First-principles data

compound; space group; system; theory; heat of solution of Cu [eV]; heat of solution of Cu at saturation [eV]; change of volume by one atom of Cu [Å³]; excess of the heat at saturation over that from the element [eV]
hexagonal tricobalt nitride; -; isolated Cu solute atom; r2SCAN; 0.43; 0.43; 0.9; 0.00
Hf1 N4 Zr3; R-3m; isolated Cu solute atom; r2SCAN; 0.90; 0.90; -0.6; 0.00
Rh7Ir3; C2/m; dilute Cu solute; r2SCAN; 0.06; 0.06; -1.9; 0.00
Fe8 Hf3 Ta1; P3m1; isolated Cu solute atom; r2SCAN; 0.52; 0.55; -0.7; 0.03
Mo4 N3; Imm2; isolated Cu solute atom; r2SCAN; 1.30; 1.30; -1.5; 0.00
B4 Nb3; Immm; isolated Cu solute atom; r2SCAN; 1.33; 1.33; 7.5; 0.00